Computed values

| crystal | case | functional | remark | vertical level above valence band of In0.5Ga0.5As (charge +1 to 0) [eV] | relaxation energy after the vertical transition (charge +1 to 0) [eV] | vertical level above valence band of In0.5Ga0.5As (charge 0 to +1) [eV] | relaxation energy after the vertical transition (charge 0 to +1) [eV] | mass-weighted displacement ΔQ between the charge states (+1/0) [amu^½ Å] |
|---|---|---|---|---|---|---|---|---|
| As_Ga near the interface of Al2O3-capped, cation-terminated In0.5Ga0.5As(001) | 0.6 Å into the In0.5Ga0.5As from interface 1, the upper cation-terminated (001) face of In0.5Ga0.5As against Al2O3, at a site bonded to 2 As + 2 O | HSE06 | one site in one model; a metastable level; not converged with the cell's size; this method missed its lab check; includes rebonding | 1.06 | 0.79 | -0.21 | 0.48 | 21.0 |